PdSe2Cl6 (C2/c) / r2SCAN + spin-orbit coupling / SOC-induced valence-band spin splitting: 0.00 meV / linear-in-k valence-band spin-splitting parameter: 0.00 eV Å / CB spin splitting: 0.00 meV / linear spin-splitting coefficient of the conduction band: 0.00 eV Å
AlCl2CuI2 (C2) / r2SCAN + spin-orbit coupling / SOC-induced valence-band spin splitting: 4 meV / linear-in-k valence-band spin-splitting parameter: 0.10 eV Å / CB spin splitting: 0.00 meV / linear spin-splitting coefficient of the conduction band: 0.09 eV Å
KSb2 (C2/m) / r2SCAN + spin-orbit coupling / SOC-induced valence-band spin splitting: 0.00 meV / linear-in-k valence-band spin-splitting parameter: 0.00 eV Å / CB spin splitting: 0.00 meV / linear spin-splitting coefficient of the conduction band: 0.00 eV Å
BaCuInSe3 (Cmcm) / r2SCAN + spin-orbit coupling / SOC-induced valence-band spin splitting: 0.00 meV / linear-in-k valence-band spin-splitting parameter: 0.00 eV Å / CB spin splitting: 0.00 meV / linear spin-splitting coefficient of the conduction band: 0.00 eV Å
C4H6N2OS (P212121) / r2SCAN + spin-orbit coupling / SOC-induced valence-band spin splitting: 1 meV / CB spin splitting: 0.00 meV
Al2Ge2O7 (C2/c) / r2SCAN + spin-orbit coupling / SOC-induced valence-band spin splitting: 0.00 meV / linear-in-k valence-band spin-splitting parameter: 0.00 eV Å / CB spin splitting: 0.00 meV / linear spin-splitting coefficient of the conduction band: 0.00 eV Å
CCsN4O2 (P-1) / r2SCAN + spin-orbit coupling / SOC-induced valence-band spin splitting: 0.00 meV / linear-in-k valence-band spin-splitting parameter: 0.00 eV Å / CB spin splitting: 0.00 meV / linear spin-splitting coefficient of the conduction band: 0.00 eV Å
InSCl (P21/c) / r2SCAN + spin-orbit coupling / SOC-induced valence-band spin splitting: 0.00 meV / linear-in-k valence-band spin-splitting parameter: 0.00 eV Å / CB spin splitting: 0.00 meV / linear spin-splitting coefficient of the conduction band: 0.00 eV Å
CaCd4F10 (I4/mmm) / r2SCAN + spin-orbit coupling / SOC-induced valence-band spin splitting: 0.00 meV / linear-in-k valence-band spin-splitting parameter: 0.00 eV Å / CB spin splitting: 0.00 meV / linear spin-splitting coefficient of the conduction band: 0.00 eV Å
SrSn2Te3 (Pmc21) / r2SCAN + spin-orbit coupling / SOC-induced valence-band spin splitting: 110 meV / linear-in-k valence-band spin-splitting parameter: 1.0 eV Å / CB spin splitting: 22 meV / linear spin-splitting coefficient of the conduction band: 0.50 eV Å
PS2SeTl (Immm) / r2SCAN + spin-orbit coupling / SOC-induced valence-band spin splitting: 0.00 meV / linear-in-k valence-band spin-splitting parameter: 0.00 eV Å / CB spin splitting: 0.00 meV / linear spin-splitting coefficient of the conduction band: 0.00 eV Å
KO12P3Pd2 (R-3) / r2SCAN + spin-orbit coupling / SOC-induced valence-band spin splitting: 0.00 meV / linear-in-k valence-band spin-splitting parameter: 0.00 eV Å / CB spin splitting: 0.00 meV / linear spin-splitting coefficient of the conduction band: 0.00 eV Å
KSrBi (Pnma) / r2SCAN + spin-orbit coupling / SOC-induced valence-band spin splitting: 0.00 meV / linear-in-k valence-band spin-splitting parameter: 0.00 eV Å / CB spin splitting: 0.00 meV / linear spin-splitting coefficient of the conduction band: 0.00 eV Å
Cs2H2SeTe (Pm) / r2SCAN + spin-orbit coupling / SOC-induced valence-band spin splitting: 0.00 meV / CB spin splitting: 0.00 meV / linear spin-splitting coefficient of the conduction band: 0.15 eV Å
GeP7 (P21/c) / r2SCAN + spin-orbit coupling / SOC-induced valence-band spin splitting: 0.00 meV / linear-in-k valence-band spin-splitting parameter: 0.00 eV Å / CB spin splitting: 0.00 meV / linear spin-splitting coefficient of the conduction band: 0.00 eV Å
C11H14BrKN4O2Pt (C2/m) / r2SCAN + spin-orbit coupling / SOC-induced valence-band spin splitting: 0.00 meV / linear-in-k valence-band spin-splitting parameter: 0.00 eV Å / CB spin splitting: 0.00 meV / linear spin-splitting coefficient of the conduction band: 0.00 eV Å
C30H22N4O8 (P-1) / r2SCAN + spin-orbit coupling / SOC-induced valence-band spin splitting: 0.00 meV / linear-in-k valence-band spin-splitting parameter: 0.00 eV Å / CB spin splitting: 0.00 meV / linear spin-splitting coefficient of the conduction band: 0.00 eV Å
C3H10BaNO9P3 (P-1) / r2SCAN + spin-orbit coupling / SOC-induced valence-band spin splitting: 0.00 meV / linear-in-k valence-band spin-splitting parameter: 0.00 eV Å / CB spin splitting: 0.00 meV / linear spin-splitting coefficient of the conduction band: 0.00 eV Å
C26H16N6 (P-1) / r2SCAN + spin-orbit coupling / SOC-induced valence-band spin splitting: 0.00 meV / linear-in-k valence-band spin-splitting parameter: 0.00 eV Å / CB spin splitting: 0.00 meV / linear spin-splitting coefficient of the conduction band: 0.00 eV Å
CuScSn2S5 (Cmc21) / r2SCAN + spin-orbit coupling / SOC-induced valence-band spin splitting: 0.00 meV / linear-in-k valence-band spin-splitting parameter: 0.15 eV Å / CB spin splitting: 4 meV
CaIn2O4 (Fd-3m) / r2SCAN + spin-orbit coupling / SOC-induced valence-band spin splitting: 0.00 meV / linear-in-k valence-band spin-splitting parameter: 0.00 eV Å / CB spin splitting: 0.00 meV / linear spin-splitting coefficient of the conduction band: 0.00 eV Å
Ca5Sb2Te2 (Cmce) / r2SCAN + spin-orbit coupling / SOC-induced valence-band spin splitting: 0.00 meV / linear-in-k valence-band spin-splitting parameter: 0.00 eV Å / CB spin splitting: 0.00 meV / linear spin-splitting coefficient of the conduction band: 0.00 eV Å
AgGeF5 (C2/c) / r2SCAN + spin-orbit coupling / SOC-induced valence-band spin splitting: 0.00 meV / linear-in-k valence-band spin-splitting parameter: 0.00 eV Å / CB spin splitting: 0.00 meV / linear spin-splitting coefficient of the conduction band: 0.00 eV Å
Fr4HgSb2 (R-3m) / r2SCAN + spin-orbit coupling / SOC-induced valence-band spin splitting: 0.00 meV / linear-in-k valence-band spin-splitting parameter: 0.00 eV Å / CB spin splitting: 0.00 meV / linear spin-splitting coefficient of the conduction band: 0.00 eV Å
Br9Hf2Rb (P2/c) / r2SCAN + spin-orbit coupling / SOC-induced valence-band spin splitting: 0.00 meV / linear-in-k valence-band spin-splitting parameter: 0.00 eV Å / CB spin splitting: 0.00 meV / linear spin-splitting coefficient of the conduction band: 0.00 eV Å
K2Se6Y2Zr (C2/m) / r2SCAN + spin-orbit coupling / SOC-induced valence-band spin splitting: 0.00 meV / linear-in-k valence-band spin-splitting parameter: 0.00 eV Å / CB spin splitting: 0.00 meV / linear spin-splitting coefficient of the conduction band: 0.00 eV Å
C5H9NO2 (P212121) / r2SCAN + spin-orbit coupling / SOC-induced valence-band spin splitting: 0.00 meV / CB spin splitting: 0.00 meV
IInO6Pb (P312) / r2SCAN + spin-orbit coupling / SOC-induced valence-band spin splitting: 4 meV / CB spin splitting: 15 meV / linear spin-splitting coefficient of the conduction band: 0.31 eV Å
RbCaAs (P4/nmm) / r2SCAN + spin-orbit coupling / SOC-induced valence-band spin splitting: 0.00 meV / linear-in-k valence-band spin-splitting parameter: 0.00 eV Å / CB spin splitting: 0.00 meV / linear spin-splitting coefficient of the conduction band: 0.00 eV Å
As2Cu3Fr3 (R-3m) / r2SCAN + spin-orbit coupling / SOC-induced valence-band spin splitting: 0.00 meV / linear-in-k valence-band spin-splitting parameter: 0.00 eV Å / CB spin splitting: 0.00 meV / linear spin-splitting coefficient of the conduction band: 0.00 eV Å
Ge5Mg9 (R-3) / r2SCAN + spin-orbit coupling / SOC-induced valence-band spin splitting: 0.00 meV / linear-in-k valence-band spin-splitting parameter: 0.00 eV Å / CB spin splitting: 0.00 meV / linear spin-splitting coefficient of the conduction band: 0.00 eV Å
Rb2KZnCl5 (I4/mcm) / r2SCAN + spin-orbit coupling / SOC-induced valence-band spin splitting: 0.00 meV / linear-in-k valence-band spin-splitting parameter: 0.00 eV Å / CB spin splitting: 0.00 meV / linear spin-splitting coefficient of the conduction band: 0.00 eV Å